Calculations on the neutral H interstitial in ScZr4N [P-1] (36-atom cell, from the pure elements) with MS1 (remark: doubtful: it includes the strain energy of another functional's geometry) yield a formation energy of -1.04 eV.

With PBEsol, we obtain for a neutral Pd vacancy (next to 8 Au and 4 Bi) in Pd3Au4Bi [I4/mmm] (32-atom cell, from the pure elements) a formation energy of 0.36 eV.

Calculations on O substituting for B in NiB [Cmcm] (1 in 12) with r²SCAN-L yield an electronic DOS in a window of about ±0.4 eV centered on the Fermi energy of 0.382 states/eV per atom.

Calculations on Ba4N2HBr(11-20) [R-3m] (6.0 Å film) with HISS yield a calculated minimum vertical band gap of 1.622 eV.

Calculations on Sc2As(001) [P4/nmm] (14.8 Å film) with r²SCAN+D3(BJ)-ATM yield an electronic DOS in a window of about ±0.2 eV centered on the Fermi energy of 0.890 states/eV per atom.

With MACE-MPA-0 (machine-learned potential), we obtain for RbY2TlS4 [P-6m2] an elastic stiffness c44 of 19.41 GPa, a polycrystalline Poisson's ratio ν (Hill average) of 0.262, an isotropic aggregate V_P of 3.993 km s⁻¹, a v_t (polycrystal) of 2.266 km s⁻¹ and a Θ_D (elastic) of 249.1 K.

With LDA, we obtain for TaMo(110) [Pmmm] (11.7 Å film) an E_vac − E_F of 3.90 eV.

Calculations on IrSbP [P21/c] with HSE06 yield a calculated minimum vertical band gap of 1.468 eV.

Calculations on SrAg3Se3 [R-3] with r2SCAN yield an electronic DOS in a window of about ±0.4 eV centered on the Fermi energy of 0.667 states/eV per atom.

With PBEsol, we obtain for BaPt2In [P63/mmc] an elastic stiffness c44 of 13.44 GPa, a polycrystalline Poisson's ratio ν (Hill average) of 0.321, an isotropic aggregate V_P of 2.996 km s⁻¹, a v_t (polycrystal) of 1.539 km s⁻¹ and a Θ_D (elastic) of 175.1 K.

With AM05, we obtain for S substituting for O (site 3 of 3) in Sr2InSbO6 [P21/c] (1 in 24) (remark: doubtful: it includes the strain energy of another functional's geometry) a substitution energy E_sub of 3.36 eV.

Calculations on a Li substitutional on Mg in MgLa2MnO6 [R-3] (1 in 4) with r2SCAN yield a substitution energy E_sub of 3.45 eV.